At the r2SCAN level, Cs3Ba(PO4)2 in C2/m, #12 shows a net magnetization of 0.07 μB/atom.